Relaxed structures from a DFT study of these cases:
- a Ga dangling bond (backed by three N) with Mg in place of the Ga near the interface of Si3N4 on the polar faces of Al0.25Ga0.75N
- a Ga dangling bond (backed by three N) near the interface of Si3N4 on the polar faces of Al0.25Ga0.75N

They can include metastable forms and reference structures, such as a clean host or a free molecule. Learned potentials proposed many of the starting structures, and made any amorphous part.

A periodic cell (Al20Ga54H20MgN146Si50, charge -2), relaxed in r2SCAN:
291
Lattice="11.4786 0 0 -0.4415 11.4701 0 -0.3003 -0.2072 23.7841" pbc="T T T"
H 7.268 10.335 0.011
N 10.196 1.202 0.475
N 0.04 6.632 0.537
N 9.171 4.407 0.673
N 6.99 1.982 0.772
N 3.832 2.719 0.824
N 0.748 3.523 0.836
N 6.093 5.029 0.753
N 2.123 8.902 0.83
N 10.561 9.685 0.811
N 4.304 11.081 0.773
N 1.634 0.42 0.932
N 3.101 5.809 0.928
N 8.303 7.376 0.909
N 5.242 8.046 0.895
N 7.467 10.428 0.997
Ga 8.74 2.5 1.241
Ga 10.139 7.861 1.326
Al 9.248 10.973 1.309
Ga 6.533 0.282 1.421
Ga 3.358 0.898 1.429
Al 0.404 1.681 1.353
Ga 5.688 3.192 1.389
Ga 2.58 4.101 1.448
Ga 10.949 4.874 1.394
Ga 7.835 5.576 1.436
Al 4.764 6.271 1.435
Ga 1.791 7.052 1.366
Al 0.839 10.194 1.406
Ga 6.986 8.638 1.532
Ga 3.9 9.334 1.489
N 8.789 2.522 3.243
N 9.226 10.945 3.222
N 0.358 1.76 3.264
N 5.661 3.328 3.343
N 10.963 4.853 3.302
N 10.102 7.85 3.281
N 0.861 10.084 3.313
N 6.525 0.214 3.362
N 3.489 0.962 3.372
N 2.576 4.064 3.392
N 7.824 5.555 3.356
N 4.824 6.336 3.355
N 1.735 7.119 3.358
N 6.946 8.621 3.436
N 3.896 9.327 3.41
Ga 1.686 0.453 3.927
Ga 10.097 1.249 3.942
Ga 6.996 2.022 3.933
Al 3.041 5.836 3.922
Ga 10.546 9.658 3.929
Ga 3.902 2.76 3.989
Ga 0.805 3.525 3.964
Ga 9.201 4.293 3.95
Al 6.086 5.064 3.968
Ga -0.034 6.616 3.989
Ga 8.331 7.351 3.973
Al 5.215 8.086 4.008
Al 2.136 8.864 3.992
Ga 7.453 10.442 3.969
Ga 4.342 11.153 4.036
N 6.106 5.053 5.845
N 2.997 5.856 5.836
N 1.695 0.472 5.888
N 10.094 1.239 5.885
N 6.987 1.968 5.89
N 3.895 2.759 5.921
N 0.773 3.556 5.909
N 9.252 4.31 5.89
N -0.032 6.57 5.931
N 8.335 7.373 5.9
N 5.192 8.142 5.879
N 2.163 8.863 5.885
N 10.534 9.664 5.872
N 7.421 10.468 5.911
N 4.368 11.142 5.977
Al 6.547 0.227 6.541
Ga 8.758 2.509 6.523
Ga 5.67 3.269 6.544
Ga 2.57 4.061 6.529
Al 10.981 4.812 6.526
Ga 7.873 5.569 6.498
Ga 4.773 6.332 6.518
Al 1.721 7.107 6.494
Ga 10.111 7.887 6.538
Ga 6.976 8.657 6.511
Al 3.893 9.378 6.527
Ga 3.454 0.976 6.592
Ga 0.383 1.75 6.566
Ga 0.83 10.157 6.558
Ga 9.209 10.928 6.551
N 6.542 0.235 8.428
N 10.989 4.806 8.412
N 7.832 5.571 8.419
N 1.723 7.111 8.372
N 6.946 8.643 8.444
N 3.921 9.339 8.403
N 3.423 1.016 8.54
N 0.412 1.718 8.516
N 8.754 2.517 8.452
N 5.639 3.301 8.482
N 2.609 4.023 8.471
N 4.826 6.332 8.459
N 10.104 7.926 8.468
N 0.842 10.202 8.513
N 9.21 10.929 8.489
Ga 9.196 4.324 9.042
Ga -0.04 6.618 9.033
Ga 8.313 7.374 9.028
Al 5.222 8.105 9.036
Ga 10.084 1.25 9.129
Ga 6.976 2.012 9.13
Al 3.905 2.786 9.143
Ga 0.844 3.53 9.145
Al 6.11 5.052 9.055
Ga 3.021 5.829 9.097
Ga 2.155 8.874 9.118
Ga 7.424 10.431 9.108
Ga 4.322 11.144 9.107
Al 1.706 0.467 9.196
Ga 10.554 9.712 9.211
N 6.146 5.052 10.917
N -0.017 6.661 10.948
N 8.346 7.399 10.928
N 5.22 8.091 10.909
N 3.923 2.865 10.993
N 9.191 4.331 10.955
N 2.961 5.879 11.027
N 4.327 11.011 11.006
N 1.597 0.45 11.07
N 10.05 1.313 11.054
N 7.042 1.996 11.084
N 0.816 3.514 11.127
N 2.179 8.827 11.078
N 7.439 10.428 11.051
N 10.539 9.758 11.21
Ga 10.969 4.879 11.531
Ga 6.466 0.177 11.638
Al 0.336 1.712 11.649
Al 8.784 2.594 11.611
Ga 7.851 5.638 11.598
Ga 4.792 6.289 11.556
Ga 10.095 7.916 11.611
Ga 6.984 8.621 11.575
Al 3.945 9.282 11.593
Mg 3.455 1.001 11.737
Ga 5.675 3.279 11.691
Al 1.673 7.092 11.675
Ga 2.632 4.077 11.78
Ga 0.929 10.151 11.845
Ga 9.116 11.049 11.811
H 0.246 1.537 13.233
N 9.042 2.958 13.397
N 10.81 5.234 13.448
N 4.956 6.195 13.45
N 6.098 -0.052 13.487
N 8.095 5.785 13.507
N 1.402 7.166 13.548
N 9.999 7.841 13.506
N 6.986 8.281 13.451
N 5.577 3.351 13.6
N 4.053 8.728 13.557
N 2.978 4.316 13.651
N 9.009 0.02 13.778
N 1.554 9.834 13.828
H 0.007 4.566 13.862
Si 9.169 4.576 13.939
H 6.485 3.213 14.04
Si 8.398 7.428 14.006
Si 5.486 7.661 14.039
H 4.256 9.656 13.952
Si 4.698 0.741 14.073
Si -0.205 6.86 14.112
Si 4.623 4.683 14.159
H 0.471 2.677 14.281
Si 2.39 8.357 14.312
H 9.258 10.955 14.338
Si 7.363 -0.072 14.622
Si 8.908 1.748 14.61
N 0.591 3.437 14.967
Si 2.215 3.907 15.093
Si 0.875 10.586 15.129
N 7.461 1.44 15.338
N 1.486 0.79 15.406
N 9.269 4.349 15.606
N 10.654 10.622 15.575
N 3.341 2.687 15.708
N 8.468 7.88 15.719
N 4.464 0.236 15.791
N 10.19 1.873 15.796
N 5.691 7.657 15.759
N 6.53 10.191 15.788
N 4.723 4.801 15.924
N -0.363 6.812 15.877
Si 10.684 3.483 16.013
N 2.817 8.058 16.009
Si -0.105 0.786 16.167
Si 2.954 1.148 16.196
H 9.092 5.129 16.221
N 1.982 5.253 16.258
Si 7.027 8.62 16.276
Si 9.807 7.589 16.746
H 6.381 1.937 16.783
Si 4.557 3.286 16.769
Si 4.375 7.9 16.758
N 1.286 10.011 16.778
Si 5.219 10.802 16.794
Si 3.486 5.348 17.044
Si 0.533 5.763 17.002
Si -0.362 10.178 17.18
N 5.671 2.245 17.494
N -0.366 4.22 17.476
Si 2.516 9.145 17.461
N 4.257 9.505 17.478
H 6.809 6.038 17.688
N 2.549 1.341 17.837
N 10.302 8.9 17.824
N -0.143 0.287 17.9
N 9.401 6.432 17.939
N 6.841 0.07 18.044
N 3.54 3.96 18.039
N 4.068 6.664 17.953
N 7.095 8.749 18.009
H 1.962 0.627 18.24
H 8.847 2.118 18.334
N 0.613 6.742 18.456
Si 7.93 5.987 18.637
Si 7.371 10.335 18.737
Si 2.668 2.738 18.794
Si 10.075 3.881 18.89
Si 5.929 1.254 18.959
N 9.644 2.196 18.968
N 8.36 4.422 19.183
Si 10.567 6.506 19.218
N 2.099 8.837 19.213
Si 10.352 0.673 19.285
N 8.97 10.657 19.39
Si 10.108 9.286 19.516
Si 6.494 8.109 19.562
Si 4.273 6.266 19.669
N 4.969 -0.061 19.812
N 1.28 3.027 19.822
Si 1.606 7.258 19.805
N 10.919 4.974 19.939
N 3.762 2.315 20.025
N 5.427 4.901 20.023
N 2.563 5.845 20.137
N 7.498 6.85 20.1
N 4.891 7.906 20.135
N 6.379 2.475 20.18
N 9.904 7.756 20.184
N 6.631 9.734 20.178
Si 7.11 4.031 20.268
N 2.133 0.306 20.391
Si 1.115 4.649 20.466
N -0.035 9.875 20.489
Si 1.712 10.052 20.451
Si 4.889 3.365 20.595
Si 4.779 9.732 20.649
Si 3.768 0.744 20.651
Si 1.123 1.596 20.907
N 10.979 0.937 21.004
H -0.39 10.698 20.991
Si 8.69 7.36 21.319
N 0.709 7.362 21.433
H 0.171 8.229 21.388
N 3.138 9.864 21.543
Si 7.258 10.079 21.768
N 8.366 0.271 22.025
N 7.352 4.297 22.018
N 0.768 4.825 22.185
N 9.541 6.021 22.222
N 8.204 8.733 22.18
N 4.072 0.936 22.334
N 4.521 3.64 22.263
N 5.531 10.142 22.264
H 7.565 0.806 22.383
Si 9.804 1.252 22.372
N 1.665 2.296 22.396
N 10.106 3.031 22.38
H 5.493 6.138 22.383
Si -0.168 6.238 22.5
Si 8.956 4.396 22.68
Si 5.774 4.743 22.78
Si 4.05 10.822 22.807
Si 3.425 2.412 22.885
Si 0.368 3.347 22.896
H 1.9 8.676 23.592
H 10.208 9.454 23.571
H 7.949 7.334 23.682
H 4.971 7.903 23.658

A periodic cell (Al20Ga54H20MgN146Si50, charge -1, net moment 1 μB), relaxed in r2SCAN:
291
Lattice="11.4786 0 0 -0.4415 11.4701 0 -0.3003 -0.2072 23.7841" pbc="T T T"
H 7.27 10.329 0.013
N 10.195 1.2 0.474
N 0.039 6.631 0.537
N 9.171 4.406 0.674
N 6.989 1.98 0.772
N 3.832 2.716 0.828
N 0.748 3.521 0.837
N 6.091 5.027 0.757
N 2.123 8.901 0.832
N 10.561 9.684 0.813
N 4.303 11.079 0.774
N 1.635 0.418 0.932
N 3.101 5.807 0.929
N 8.302 7.374 0.911
N 5.242 8.044 0.898
N 7.467 10.426 0.998
Ga 8.738 2.499 1.243
Ga 10.139 7.86 1.328
Al 9.248 10.97 1.311
Ga 6.534 0.281 1.423
Ga 3.357 0.895 1.434
Al 0.405 1.678 1.354
Ga 5.688 3.189 1.393
Ga 10.949 4.873 1.396
Ga 7.834 5.575 1.438
Al 4.762 6.271 1.44
Ga 1.791 7.05 1.369
Al 0.839 10.192 1.409
Ga 2.58 4.1 1.451
Ga 6.984 8.635 1.535
Ga 3.9 9.332 1.492
N 8.789 2.519 3.245
N 9.226 10.942 3.224
N 0.359 1.757 3.266
N 5.661 3.325 3.347
N 10.964 4.851 3.304
N 10.102 7.848 3.283
N 0.861 10.082 3.316
N 6.525 0.212 3.365
N 3.49 0.959 3.375
N 2.577 4.061 3.395
N 7.824 5.553 3.358
N 4.823 6.335 3.359
N 1.736 7.117 3.361
N 6.946 8.619 3.44
N 3.896 9.326 3.413
Ga 1.687 0.45 3.928
Ga 10.097 1.246 3.941
Ga 6.996 2.019 3.933
Ga 9.201 4.292 3.948
Al 3.041 5.834 3.923
Ga 10.547 9.655 3.928
Ga 3.901 2.757 3.99
Ga 0.805 3.523 3.963
Al 6.086 5.062 3.968
Ga -0.033 6.614 3.987
Ga 8.331 7.349 3.972
Al 5.215 8.084 4.011
Al 2.137 8.862 3.994
Ga 7.453 10.44 3.969
Ga 4.342 11.151 4.037
N 6.106 5.052 5.846
N 2.998 5.852 5.84
N 1.699 0.469 5.892
N 10.096 1.235 5.887
N 6.987 1.966 5.894
N 3.894 2.754 5.925
N 0.774 3.553 5.91
N 9.253 4.309 5.891
N -0.031 6.567 5.932
N 8.335 7.371 5.902
N 5.191 8.14 5.885
N 2.166 8.861 5.89
N 10.536 9.66 5.874
N 7.421 10.465 5.914
N 4.369 11.139 5.982
Al 6.546 0.223 6.539
Ga 8.76 2.508 6.514
Ga 5.668 3.268 6.538
Ga 2.57 4.058 6.526
Al 10.983 4.81 6.52
Ga 7.872 5.567 6.493
Ga 4.773 6.329 6.516
Al 1.722 7.104 6.491
Ga 10.113 7.882 6.531
Ga 6.976 8.654 6.508
Al 3.894 9.377 6.531
Ga 9.21 10.924 6.545
Ga 3.457 0.971 6.594
Ga 0.386 1.747 6.56
Ga 0.833 10.154 6.554
N 6.542 0.232 8.433
N 8.758 2.516 8.448
N 10.992 4.803 8.41
N 7.829 5.569 8.42
N 1.726 7.108 8.374
N 6.947 8.64 8.447
N 3.924 9.341 8.413
N 0.416 1.713 8.517
N 5.634 3.301 8.479
N 2.609 4.019 8.473
N 4.826 6.329 8.463
N 10.105 7.92 8.466
N 0.845 10.199 8.514
N 9.212 10.924 8.489
N 3.428 1.008 8.552
Ga 9.199 4.326 9.027
Ga -0.037 6.614 9.026
Ga 8.315 7.371 9.019
Al 5.223 8.101 9.033
Ga 10.088 1.247 9.109
Ga 6.975 2.018 9.104
Al 3.904 2.781 9.14
Ga 0.845 3.526 9.136
Al 6.108 5.048 9.051
Ga 3.021 5.824 9.092
Ga 2.156 8.87 9.113
Ga 7.425 10.427 9.098
Ga 4.326 11.141 9.119
Al 1.708 0.463 9.196
Ga 10.56 9.703 9.193
N 9.194 4.333 10.946
N 6.144 5.043 10.924
N -0.016 6.656 10.945
N 8.346 7.396 10.924
N 5.22 8.084 10.912
N 10.05 1.308 11.044
N 3.92 2.859 10.996
N 2.96 5.873 11.029
N 4.348 11.009 11.039
N 1.599 0.446 11.078
N 7.04 2.014 11.06
N 0.814 3.507 11.127
N 2.183 8.823 11.078
N 7.441 10.428 11.056
N 10.548 9.745 11.2
Ga 10.972 4.876 11.519
Ga 4.788 6.283 11.55
Ga 6.49 0.207 11.614
Al 0.336 1.708 11.64
Al 8.78 2.596 11.562
Ga 7.853 5.637 11.582
Ga 10.096 7.906 11.602
Ga 6.983 8.614 11.564
Al 3.946 9.274 11.591
Mg 3.457 0.993 11.748
Ga 5.665 3.277 11.677
Al 1.672 7.088 11.67
Ga 2.625 4.073 11.772
Ga 0.934 10.144 11.838
Ga 9.139 11.029 11.757
H 0.198 1.534 13.229
N 9.008 2.945 13.368
N 10.802 5.216 13.445
N 4.963 6.181 13.449
N 6.203 0.19 13.506
N 8.084 5.776 13.501
N 1.397 7.157 13.545
N 9.995 7.828 13.5
N 6.985 8.29 13.45
N 5.554 3.297 13.636
N 4.058 8.736 13.561
N 2.963 4.304 13.652
N 9.056 -0.01 13.78
N 1.558 9.829 13.823
H -0.001 4.55 13.856
Si 9.162 4.573 13.929
H 6.503 3.304 14.007
Si 8.395 7.422 14.002
Si 5.485 7.656 14.036
H 4.225 9.657 13.988
Si 4.749 0.96 14.084
Si -0.209 6.85 14.11
Si 4.596 4.682 14.167
H 0.463 2.66 14.284
Si 2.383 8.349 14.31
H 9.335 10.94 14.329
Si 9.011 1.712 14.522
Si 6.984 11.307 14.601
N 0.575 3.412 14.979
Si 2.198 3.904 15.097
Si 0.881 10.581 15.123
N 7.529 1.41 15.342
N 1.494 0.787 15.397
N 9.245 4.324 15.595
N 10.658 10.624 15.568
N 3.341 2.689 15.704
N 8.465 7.869 15.715
N 4.504 0.291 15.773
N 10.176 1.848 15.785
N 5.688 7.66 15.755
N 6.545 10.183 15.783
N 4.706 4.81 15.926
N -0.373 6.8 15.872
Si 10.664 3.477 16.02
N 2.812 8.049 16.005
Si -0.086 0.78 16.174
Si 2.961 1.147 16.193
H 9.063 5.106 16.208
N 1.964 5.25 16.251
Si 7.031 8.596 16.288
Si 9.804 7.581 16.747
H 6.359 1.97 16.831
Si 4.537 3.304 16.785
Si 4.37 7.903 16.753
N 1.285 10.009 16.771
Si 5.213 10.82 16.783
Si 3.464 5.363 17.045
Si 0.519 5.759 17.003
Si -0.364 10.174 17.177
N 4.25 9.521 17.448
N 5.657 2.277 17.52
N -0.382 4.213 17.475
Si 2.51 9.142 17.461
H 6.809 6.037 17.686
N 2.546 1.344 17.829
N 10.295 8.898 17.816
N -0.144 0.289 17.893
N 9.398 6.425 17.938
N 6.842 0.091 18.026
N 3.513 3.971 18.037
N 4.059 6.674 17.952
N 7.089 8.757 18.007
H 1.986 0.619 18.248
H 8.778 2.128 18.445
N 0.608 6.742 18.45
Si 7.927 5.983 18.64
Si 7.366 10.345 18.736
Si 2.662 2.737 18.798
Si 10.068 3.88 18.9
Si 5.914 1.259 18.977
N 9.646 2.197 18.974
N 8.355 4.418 19.186
Si 10.565 6.505 19.221
N 2.099 8.837 19.206
Si 10.354 0.673 19.291
N 8.967 10.66 19.378
Si 10.102 9.285 19.513
Si 6.495 8.113 19.567
Si 4.271 6.266 19.672
N 4.967 -0.066 19.806
N 1.281 3.025 19.826
Si 1.603 7.257 19.804
N 10.921 4.973 19.937
N 3.78 2.306 20.003
N 5.423 4.897 20.015
N 2.561 5.846 20.134
N 7.495 6.851 20.097
N 4.889 7.91 20.13
N 6.385 2.472 20.192
N 9.898 7.756 20.18
N 6.629 9.742 20.173
Si 7.107 4.033 20.279
N 2.132 0.307 20.383
Si 1.711 10.052 20.447
Si 1.115 4.648 20.472
N -0.037 9.877 20.474
Si 4.888 3.364 20.6
Si 3.767 0.74 20.651
Si 4.775 9.73 20.654
Si 1.121 1.593 20.913
N 10.98 0.93 21.006
H -0.393 10.695 20.983
Si 8.688 7.36 21.322
N 0.705 7.361 21.425
H 0.166 8.227 21.381
N 3.135 9.868 21.537
Si 7.255 10.084 21.769
N 8.363 0.274 22.02
N 7.348 4.302 22.022
N 0.767 4.825 22.186
N 9.54 6.021 22.219
N 8.2 8.736 22.173
N 4.071 0.937 22.33
N 4.514 3.64 22.262
N 5.527 10.142 22.26
H 7.562 0.812 22.375
Si 9.802 1.251 22.379
N 1.665 2.294 22.397
N 10.105 3.03 22.378
H 5.484 6.135 22.383
Si -0.168 6.238 22.504
Si 8.954 4.396 22.684
Si 5.768 4.744 22.787
Si 4.048 10.823 22.81
Si 3.423 2.41 22.892
Si 0.367 3.346 22.899
H 1.9 8.675 23.595
H 10.211 9.454 23.573
H 7.946 7.329 23.684
H 4.97 7.9 23.662

A periodic cell (Al20Ga54H20MgN146Si50), relaxed in HSE06:
291
Lattice="11.4786 0 0 -0.4415 11.4701 0 -0.3003 -0.2072 23.7841" pbc="T T T"
H 7.279 10.316 0.017
N 10.197 1.202 0.469
N 0.038 6.632 0.531
N 9.173 4.41 0.675
N 6.989 1.979 0.798
N 3.831 2.714 0.832
N 0.75 3.522 0.835
N 6.088 5.026 0.765
N 2.121 8.899 0.845
N 10.561 9.681 0.824
N 4.303 11.076 0.768
N 8.303 7.371 0.915
N 5.24 8.04 0.913
N 1.634 0.415 0.952
N 3.098 5.804 0.959
N 7.466 10.42 1.002
Ga 8.741 2.498 1.241
Ga 10.137 7.858 1.331
Al 9.248 10.969 1.313
Ga 6.535 0.274 1.424
Ga 3.36 0.892 1.435
Al 0.404 1.677 1.355
Ga 5.685 3.189 1.399
Ga 10.95 4.872 1.392
Ga 7.832 5.573 1.442
Ga 1.786 7.049 1.373
Al 0.836 10.19 1.422
Ga 2.578 4.093 1.459
Al 4.76 6.267 1.454
Ga 6.985 8.63 1.541
Ga 3.898 9.329 1.495
N 8.788 2.512 3.248
N 9.222 10.934 3.229
N 0.355 1.752 3.271
N 10.96 4.843 3.304
N 10.098 7.837 3.289
N 0.857 10.074 3.329
N 6.521 0.201 3.371
N 3.49 0.951 3.381
N 5.656 3.316 3.357
N 2.573 4.049 3.404
N 7.822 5.543 3.363
N 4.823 6.324 3.372
N 1.729 7.107 3.367
N 6.945 8.609 3.448
N 3.895 9.318 3.419
Ga 1.685 0.444 3.921
Ga 10.093 1.237 3.937
Ga 6.994 2.009 3.927
Ga 9.199 4.282 3.948
Al 3.038 5.824 3.919
Ga 10.541 9.643 3.926
Ga 3.899 2.748 3.994
Ga 0.8 3.517 3.962
Al 6.085 5.05 3.973
Ga -0.037 6.603 3.989
Ga 8.327 7.337 3.975
Al 5.213 8.074 4.012
Al 2.135 8.848 3.993
Ga 7.449 10.43 3.967
Ga 4.339 11.14 4.04
N 2.995 5.834 5.845
N 1.693 0.455 5.896
N 10.089 1.219 5.887
N 6.983 1.951 5.897
N 3.889 2.737 5.938
N 0.77 3.539 5.914
N 9.247 4.292 5.896
N 6.103 5.033 5.857
N -0.037 6.551 5.937
N 8.329 7.352 5.91
N 5.19 8.119 5.889
N 2.159 8.842 5.891
N 10.527 9.643 5.875
N 7.418 10.447 5.917
N 4.361 11.123 5.991
Al 6.545 0.205 6.529
Ga 0.376 1.733 6.548
Ga 8.756 2.491 6.509
Ga 5.664 3.25 6.535
Ga 2.564 4.043 6.523
Al 10.977 4.794 6.52
Ga 7.869 5.549 6.495
Ga 4.769 6.309 6.512
Al 1.717 7.084 6.486
Ga 10.107 7.865 6.529
Ga 6.971 8.637 6.504
Al 3.89 9.352 6.517
Ga 0.825 10.134 6.538
Ga 9.205 10.909 6.541
Ga 3.448 0.955 6.591
N 6.54 0.206 8.429
N 8.749 2.495 8.45
N 10.985 4.781 8.415
N 7.823 5.543 8.429
N 1.719 7.082 8.375
N 6.941 8.616 8.448
N 3.918 9.302 8.402
N 0.399 1.698 8.51
N 5.628 3.275 8.491
N 2.603 4 8.481
N 4.822 6.297 8.469
N 10.098 7.896 8.468
N 0.833 10.168 8.502
N 9.205 10.904 8.493
N 3.417 0.985 8.574
Ga 9.194 4.3 9.027
Ga -0.044 6.591 9.021
Ga 8.309 7.347 9.013
Al 5.22 8.068 9.024
Ga 10.076 1.228 9.104
Ga 6.975 1.988 9.09
Al 3.896 2.769 9.124
Ga 0.836 3.505 9.128
Al 6.106 5.022 9.051
Ga 3.015 5.806 9.091
Ga 2.147 8.845 9.098
Ga 7.421 10.399 9.089
Ga 4.33 11.092 9.069
Al 1.67 0.432 9.159
Ga 10.551 9.677 9.184
N 6.14 4.994 10.945
N -0.024 6.63 10.946
N 8.338 7.367 10.921
N 5.219 8.039 10.909
N 10.039 1.29 11.047
N 3.913 2.824 11.022
N 9.192 4.304 10.952
N 2.956 5.846 11.038
N 4.34 10.95 10.993
N 1.567 0.411 11.051
N 7.03 1.974 11.062
N 0.813 3.487 11.123
N 2.172 8.796 11.065
N 7.431 10.399 11.058
N 10.538 9.722 11.199
Mg 3.45 0.913 11.444
Ga 10.967 4.853 11.521
Ga 6.463 0.159 11.6
Al 0.327 1.692 11.632
Al 8.774 2.573 11.576
Ga 5.67 3.23 11.615
Ga 7.863 5.612 11.581
Ga 4.782 6.247 11.555
Ga 10.088 7.88 11.598
Ga 6.978 8.581 11.556
Al 3.936 9.223 11.575
Al 1.661 7.07 11.669
Ga 9.134 11.011 11.732
Ga 2.603 4.06 11.777
Ga 0.922 10.11 11.832
H 0.217 1.53 13.222
N 8.942 2.941 13.385
N 6.976 8.273 13.449
N 6.074 0.131 13.453
N 10.798 5.195 13.451
N 8.077 5.761 13.5
N 5.016 6.095 13.456
N 1.385 7.16 13.546
N 9.985 7.806 13.494
N 4.061 8.674 13.545
N 2.957 4.274 13.663
N 9.013 0.004 13.806
N 5.587 3.148 13.777
N 1.598 9.844 13.803
H 6.56 3.433 13.941
H -0.013 4.534 13.872
Si 9.157 4.561 13.93
H 4.262 9.609 13.929
Si 8.391 7.406 14.005
Si 5.488 7.607 14.038
Si -0.22 6.838 14.111
Si 4.551 4.658 14.228
H 0.46 2.662 14.303
Si 2.385 8.347 14.305
H 9.305 10.969 14.353
Si 6.951 11.208 14.491
Si 5.719 1.431 14.557
Si 8.885 1.722 14.568
N 0.567 3.396 15.012
Si 2.18 3.919 15.129
Si 0.918 10.605 15.103
N 7.329 1.398 15.215
N 1.564 0.807 15.369
N 10.694 10.665 15.519
N 9.214 4.314 15.598
N 3.381 2.757 15.712
N 8.46 7.86 15.712
N 4.69 0.519 15.789
N 10.135 1.843 15.762
N 5.688 7.659 15.751
N 6.578 10.187 15.779
N -0.391 6.793 15.865
Si 10.632 3.467 16.027
N 4.697 4.857 15.959
N 2.81 8.051 16.001
Si -0.064 0.817 16.129
Si 3.043 1.199 16.159
H 9.049 5.105 16.203
N 1.943 5.266 16.255
Si 7.031 8.597 16.285
Si 9.802 7.587 16.744
Si 4.373 7.94 16.742
N 1.289 10.026 16.744
Si 5.273 10.877 16.784
Si 4.536 3.37 16.855
H 6.448 2.111 16.968
Si 0.488 5.762 17.006
Si 3.432 5.414 17.062
Si -0.362 10.205 17.14
Si 2.51 9.164 17.444
N 4.239 9.589 17.369
N 11.073 4.224 17.47
N 5.696 2.395 17.599
H 6.812 6.058 17.694
N 2.588 1.375 17.793
N 10.297 8.924 17.779
N -0.133 0.32 17.853
N 9.402 6.438 17.942
N 6.841 0.136 18.035
N 4.048 6.721 17.956
N 7.077 8.784 18
N 3.488 4.024 18.066
H 2.028 0.638 18.194
N 0.603 6.759 18.439
H 8.75 2.152 18.521
Si 7.932 6.001 18.649
Si 7.368 10.375 18.73
Si 2.675 2.746 18.804
Si 10.065 3.901 18.905
Si 5.9 1.295 19.019
N 9.658 2.219 18.969
N 8.357 4.438 19.201
Si 10.569 6.524 19.227
N 2.111 8.854 19.182
Si 10.372 0.694 19.268
N 8.979 10.685 19.343
Si 10.109 9.308 19.48
Si 6.502 8.137 19.565
Si 4.273 6.291 19.674
N 4.98 -0.056 19.81
N 1.305 3.042 19.831
Si 1.601 7.276 19.787
N 10.934 4.99 19.932
N 3.826 2.301 19.974
N 5.423 4.916 20.029
N 2.562 5.873 20.128
N 7.498 6.872 20.096
N 4.896 7.938 20.12
N 6.402 2.494 20.235
N 9.895 7.786 20.165
N 6.643 9.764 20.168
Si 7.106 4.066 20.297
N 2.139 0.33 20.357
N -0.025 9.899 20.43
Si 1.719 10.073 20.419
Si 1.127 4.67 20.471
Si 4.897 3.377 20.617
Si 3.772 0.74 20.655
Si 4.785 9.749 20.651
Si 1.129 1.608 20.907
H -0.384 10.71 20.948
N 10.99 0.943 20.994
Si 8.692 7.383 21.317
H 0.145 8.228 21.347
N 0.693 7.37 21.398
N 3.141 9.898 21.514
Si 7.263 10.098 21.767
N 8.375 0.282 22.015
N 7.346 4.334 22.035
N 0.772 4.834 22.183
N 9.543 6.036 22.209
N 8.2 8.749 22.173
H 7.569 0.831 22.333
N 4.067 0.946 22.331
N 4.505 3.649 22.27
N 5.532 10.156 22.252
Si 9.812 1.259 22.375
N 1.667 2.302 22.395
N 10.108 3.039 22.38
H 5.459 6.143 22.397
Si -0.17 6.244 22.493
Si 8.957 4.41 22.688
Si 5.76 4.753 22.796
Si 4.051 10.833 22.804
Si 3.42 2.416 22.897
Si 0.367 3.353 22.896
H 1.889 8.681 23.609
H 10.214 9.456 23.586
H 7.949 7.324 23.69
H 4.968 7.882 23.678
